Rb₂VO₂F₃ [Pnma] by r2SCAN shifted to the HSE06 gap -> n(0) 1.68, high-frequency dielectric constant 2.83, 589 nm refractive index 1.71, birefringence in the long-wavelength limit 0.217, Δn at 589 nm 0.243, constringence 34
Y₄P₃Se [I4/mmm] by DFT-r2SCAN -> minimum yttrium–phosphorus bond distance d_min 2.76 angstrom, minimum yttrium–selenium bond distance d_min 2.85 angstrom
K₃YPu₂O₉ [C2] by r2SCAN+U -> K 3p orbital occupancy per atom 6.0, occupied K 3p band center relative to the valence band maximum -12.15 eV, Y 4d orbital occupancy per atom 1.2, occupied Y 4d band center relative to the valence band maximum -2.57 eV, Pu 6d orbital occupancy per atom 1.6, occupied Pu 6d band center relative to the valence band maximum -3.43 eV
Ti₂CoIr₂AgAl₂ [P4̄m2] by DFT-r2SCAN -> Ti 3d orbital occupancy per atom 2.9, titanium 3d band centre (filled states only, Fermi level at zero) -2.63 eV, Co 3d orbital occupancy per atom 7.8, cobalt 3d band centre (filled states only, Fermi level at zero) -2.51 eV, Ir 5d orbital occupancy per atom 8.1, iridium 5d band centre (filled states only, Fermi level at zero) -3.44 eV